CH$_{2}$NCCH adsorbed on the Ru(10$\bar{1}$1) surface by rev-vdW-DF2 → minimum adsorbate–surface C–Ru distance 2.01 Å, minimum adsorbate–surface N–Ru distance 2.11 Å, largest C-H bond length inside the adsorbate 1.10 Å, r(C–C) within the adsorbate 1.42 Å, intra-adsorbate C–N bond length 1.40 Å